Computed values

A (101)-oriented surface of MnTl2Cl2Br4 (space group I4/mmm) (5.7 Å slab) was studied in r2SCAN+rVV10, where its magnetic moment equals 0.33 μB/atom.
A (001) film of Fe2Pd6Ag (about 8 Å thick (on the ordered crystal's own axes)) was studied in DFT-PBEsol, where its magnetic moment equals 0.98 μB/atom.
Within r2SCAN+rVV10, the (001) surface of VAl12 (space group Im-3) (3.8 Å film) is found to have a magnetic moment of 0.29 μB/atom.
A (010)-oriented surface of Ni5PdFe6 (space group Cmmm) (10.6 Å slab) was studied in DFT-r2SCAN, where its magnetic moment equals 1.84 μB/atom.
A (010)-oriented surface of MnCoS3 (space group P21/m) (11.4 Å slab) was studied in DFT (LDA) (remark: doubtful), where its magnetic moment equals 0.25 μB/atom.
Within HISS, a (100)-oriented surface of NiNa2RbO2 (space group I4/mmm) (9.3 Å slab) is found to have a magnetic moment of 0.17 μB/atom.
Within DFT-PBEsol, the (11-20) surface of RbErO2 (space group R-3m) (3.4 Å film) is found to have a magnetic moment of 0.75 μB/atom.
Within SOGGA, a film, in (100) orientation, of MnGe4Se5 (around 9 angstroms thick, outermost germanium swapped out for lead) is found to have a magnetic moment of 0.50 μB/atom.
Within DFT-r2SCAN, AlNi7 (space group I4/mmm) is found to have a magnetic moment of 0.48 μB/atom.
NpRu2Si2 (space group I4/mmm) was studied in DFT (LDA), where its magnetic moment equals 0.67 μB/atom.
Within DFT-r2SCAN, Ni3Zn (space group Pm-3m) is found to have a magnetic moment of 0.36 μB/atom.
Within DFT-HSE06, Ni5Pt (space group P-3m1) is found to have a magnetic moment of 0.76 μB/atom.
Within DFT-PBEsol, a (101)-oriented surface of AlCu2Co2 (space group I4/mmm) (8.2 Å slab) is found to have a magnetic moment of 0.42 μB/atom.
Within DFT-HSE06, CuUC2 (space group P4/nmm) is found to have a magnetic moment of 0.31 μB/atom.
Within HSEsol, VHfO4 (space group I41md) is found to have a magnetic moment of 0.17 μB/atom.
Within DFT-PBEsol, a (110)-oriented surface of GaCoRuV (space group P4mm) (8.4 Å slab) is found to have a magnetic moment of 0.00 μB/atom.
Within DFT-PBEsol, the (010) surface of ZnVO3 (space group Cmcm) (10.2 Å film) is found to have a magnetic moment of 0.20 μB/atom.
Ba2Cu2Cr2Te5S (space group Pm) was studied in DFT-HSE06, where its magnetic moment equals 0.50 μB/atom.
Within DFT-PBEsol, HgZn2Co3Zr3 (space group Amm2) is found to have a magnetic moment of 0.03 μB/atom.
A (001)-oriented surface of VO (space group P4/nmm) (8.9 Å slab) was studied in DFT-PBEsol, where its magnetic moment equals 0.24 μB/atom.
Within PBEsol+SOC, a (11-20)-oriented surface of CoAs2O6 (space group P-31m) (7.2 Å slab) (remark: not the ground state) is found to have a magnetic moment of 0.33 μB/atom.
Within DFT-r2SCAN, a (010)-oriented surface of MnBiSe3 (space group P21/m) (5.5 Å slab) is found to have a magnetic moment of 0.67 μB/atom.
Within DFT-PBEsol, Rh5CrV2 (space group Amm2) (remark: not the ground state) is found to have a magnetic moment of 0.23 μB/atom.
Within DFT-PBEsol, the (110) surface of CePtBi (space group F-43m) (9.6 Å film) is found to have a magnetic moment of 0.28 μB/atom.
Within DFT-r2SCAN, Mn3Nb2Si (space group P63/mmc) is found to have a magnetic moment of 0.64 μB/atom.
Fe4Mo (space group P-1) was studied in DFT-r2SCAN (remark: doubtful), where its magnetic moment equals 1.79 μB/atom.
The (100) surface of LaMnSi (space group P4/nmm) (6.0 Å film) was studied in DFT-PBEsol, where its magnetic moment equals 0.54 μB/atom.
The (010) surface of CoPdNi3 (space group Cm) (7.6 Å film) was studied in DFT-PBEsol, where its magnetic moment equals 0.86 μB/atom.
Within DFT-HSE06, a (110)-oriented surface of η-Mn3N2 (space group I4/mmm) (5.9 Å slab) (remark: not the ground state) is found to have a magnetic moment of 2.53 μB/atom.
A (110)-oriented surface of GaRh2Mn (space group Fm-3m) (4.2 Å slab) was studied in r2SCAN+rVV10 (remark: doubtful), where its magnetic moment equals 1.15 μB/atom.
Within HSEsol, a (100)-oriented surface of MoFr2OCl5 (space group I4mm) (3.6 Å slab) is found to have a magnetic moment of 0.11 μB/atom.
A (10-10)-oriented surface of Mn3Ta2Si (space group P63/mmc) (8.3 Å slab) was studied in DFT-PBEsol, where its magnetic moment equals 0.62 μB/atom.